DFT results

Formula	Case	Theory	Remark	Result
bixbyite Y2O3	complex of nitrogen incorporated on the oxygen sublattice and an yttrium vacancy defect (N(O)–Vac(Y)), charge +1, spin 1/2, on the Y site with 6 O at a mean 2.28 Å, about C1 symmetry, nucleus: Y with 6 O at 2.21 to 2.43 Å and 1 N at 2.87 Å, 2.87 Å from the atom with the most spin	r2SCAN on HSE06 geometries	-	net spin within the atom's Voronoi cell 0.008 electrons
W(110) covered by half a monolayer of O in 3-fold hollow sites with (2×1) periodicity	band of the skeletal bend at N bonded to two C and two W (mixed with the antisymmetric W-N stretch of N bonded to two C and two W; the lower in wavenumber of 2 such; one mode per cell) at the reacting site after the step SiMe3(NMe2) → SiMe3* + NMe2*, lateral cell size 1.1 nm²	rev-vdW-DF2	such values missed their lab check in r2SCAN+rVV10; the product may have lower forms	harmonic vibrational frequency 449 cm⁻¹
third transition state in the aqueous cleavage of the Si-H bond of SiH3-H by OH⁻ with N(CH3)4⁺	3 further explicit waters, etchant at 1 mol/L, its parts already together, associative path; at this point: H transfer	B3LYP-D4/C-PCM	-	interatomic distance r(Si-H) for the bond to the departing group 3.424 Å; modulus of the imaginary frequency ω_i 624 cm⁻¹
hydrogen-terminated silicon (100)-(2×1) with one hydrogen atom at each end of every dimer	band of the symmetric Si-O stretch of O bonded to C and Si (mixed with the skeletal bend at CH bonded to two C; the lower in wavenumber of 2 such; one mode per cell) at the reacting site after the step Si-H* + SiPh(OMe)3 → Si-SiPh(OMe)2* + MeOH, lateral cell size 1.2 nm²	PBEsol	not checked against measurements; the product may have lower forms; rough, from few k-points	I_IR per cell (in-plane, x + y) 43 km/mol